formula & symmetry & system & functional & result \\
\hline
SiC & P6_3/mmc & - & r2SCAN meta-GGA & electronic density of states near the Fermi level (within about 0.2 eV) 0.084 states/eV per atom; structural energy difference relative to the R3m form 860.1 meV per atom \\
BaNiS2 & P4/nmm & +2% uniaxial strain along [001] & DFT (PBEsol) & electronic density of states near the Fermi level (within about 0.2 eV) 0.509 states/eV per atom \\